DFT results

## orthorhombic MnFe2Pt2Ni7 [Pmmm], +1% axial strain in the [001] direction
PET-OMat-S (machine-learned potential) results
volume per atom: 12.1 Å^3/atom

## tetragonal PdPt4Ni3 [P4mm]
PBE results
ΔHf: -0.04 eV per atom

## In2SeS, freestanding sheet, uniaxial strain of +4.8% parallel to the shortest primitive vector, no Poisson relaxation
PBE+D3 results
remark: doubtful
ionization potential: 6.00 eV

## tetragonal HfNbO4 [P-4m2]
PBE results
density ρ: 8.451 g/cc
mean nearest-neighbour distance: 2.051 angstrom
a-axis length: 3.578 angstrom
c lattice constant: 5.147 angstrom
mean bond length between the Nb site and its 4 nearest neighbours: 2.042 angstrom

## cubic AlIn3As4 [P-43m], [110], [001] shear strain component = +3%
LDA results
remark: doubtful: the gap is so narrow that the bands may be crossed or inverted
calculated minimum direct energy gap: 0.115 eV

## CsSnI2Br perovskite [P4/mmm]
PBEsol results
volume per atom: 44.0 Å^3/atom

## hafnium dioxide, freestanding sheet, biaxial strain ε∥ = +1.2%
PBE results
mean nearest-neighbour distance: 2.116 angstrom
thickness excluding van der Waals radii: 1.893 angstrom
minimum first-shell coordination distance d_min of O: 2.116 angstrom
longest O–neighbour distance in the first coordination sphere: 2.116 angstrom

## hexagonal stannic oxide [P63mc], (0001)-plane biaxial strain: +4.5%
PBE+D3(BJ) results
strain energy: 49.84 meV/atom
avg. in-plane stress (+ = tension): 12.64 GPa

## hexagonal diamond (carbon), (0001)-plane biaxial strain: +2%
LDA results
directionally averaged hole effective mass (harmonic mean): 0.463 m₀
experiment: C (diamond, Fd-3m): hole mass 1.1 m_e (single crystal, 1e+16 carriers per cm³, 300 K, type IIb, p-type, optical)

## rhombohedral Li2BiNbO6 [R3]
PBE0@PBE results
calculated minimum direct energy gap: 3.973 eV

## Heusler Co2MnGa [Fm-3m]
LDA results
volume per atom: 10.9 Å^3/atom

## trigonal AuCrTe2 [P-3m1]
PET-OMat-S (machine-learned potential) results
remark: without LO-TO splitting
top zone-centre optical mode: 173 cm^-1

## monoclinic Ge8S2Se5Te [Pm], -2% axial strain in the [100] direction
rev-vdW-DF2 results
directionally averaged hole effective mass (harmonic mean): 0.493 m₀
strain energy: 0.646 meV/atom
uniaxial stress (+ tensile, − compressive): -0.396 GPa

## tetragonal W3MoO12 [P4], -2% axial strain in the [001] direction
PBE results
volume per atom: 14.0 Å^3/atom

## monoclinic PtGe3Se2Te2 [C2/m]
PBEsol results
volume per atom: 21.9 Å^3/atom

## tetragonal Fe5Co2Pt2Ni [P4/mmm], uniaxial [110] strain of +2%, laterally clamped
PBEsol results
average DOS within approximately ±0.2 eV of the Fermi level: 0.820 states/eV per atom
spin polarisation in the vicinity of the Fermi level: -56.38 %
largest local magnetic moment (spin contribution): 2.788 μB
uniaxial stress (+ tensile, − compressive): 6.040 GPa